Calculated properties

crystal	space group	case	theory	remark	result
Al1 Ba1 Cu2	C2/m, #12	-	rMS-RPBEl	doubtful: the k-mesh, or the interpolation on it, may be too coarse	density of states within about 0.4 eV of the Fermi level 0.604 states/eV per atom
Al5 As3 In2 N4	Cm, #8	in the In$_{2}$Ga$_{5}$N$_{4}$As$_{3}$ lattice	r2SCAN+SOC	-	density of states within about 0.4 eV of the Fermi level 0.064 states/eV per atom
Al1 Co5 Ta2	C222, #21	-	LAK	-	density of states within about 0.4 eV of the Fermi level 0.495 states/eV per atom; spin polarisation near the Fermi level -28.00 %; largest spin moment on one atom 1.664 μB
Hf1 In4 Ta1	P4/mmm, #123	-	HSE03	-	density of states within about 0.4 eV of the Fermi level 0.405 states/eV per atom; energy of mixing from HfIn2 and TaIn2 in the P4/mmm structure -3.518 meV/atom